Calculated properties

Ta₄RhPt₃ (space group C2/m) by r²SCAN → (ρλ)_max (worst transport axis) 10.7 ×10⁻¹⁶ Ω m²
WMn3Pt12 (space group P4/mmm) by r²SCAN → (ρλ)_max (worst transport axis) 24.6 ×10⁻¹⁶ Ω m², current spin polarization 10 %
AmS₂ (space group P2₁/c) by r²SCAN → (ρλ)_max (worst transport axis) 61.4 ×10⁻¹⁶ Ω m², current spin polarization 97 %
Pd4Ag3 (space group I4/mmm) by r²SCAN → (ρλ)_max (worst transport axis) 13.9 ×10⁻¹⁶ Ω m²
Ca₅Pt₃ (space group I4/mcm) by r²SCAN → (ρλ)_max (worst transport axis) 38.9 ×10⁻¹⁶ Ω m²
SrPd₂GeSb (space group P4/nmm) by r²SCAN → (ρλ)_max (worst transport axis) 21.3 ×10⁻¹⁶ Ω m²
BaPdAg₂In₄ (space group R-3m) by r²SCAN → (ρλ)_max (worst transport axis) 65.4 ×10⁻¹⁶ Ω m²
β-NbPd₃ (space group Pmmn) by r²SCAN → (ρλ)_max (worst transport axis) 66.2 ×10⁻¹⁶ Ω m²
Sr₃MgPd₈ (space group R3m) by r²SCAN → (ρλ)_max (worst transport axis) 18.1 ×10⁻¹⁶ Ω m²
Mg₂RhGe₂ (space group P4/mbm) by r²SCAN → (ρλ)_max (worst transport axis) 36.8 ×10⁻¹⁶ Ω m²
CaY2GaO (space group P4/mmm) by r²SCAN → (ρλ)_max (worst transport axis) 37.1 ×10⁻¹⁶ Ω m²
Zr4AgIn3 (space group I4/mmm) by r²SCAN → (ρλ)_max (worst transport axis) 28.3 ×10⁻¹⁶ Ω m²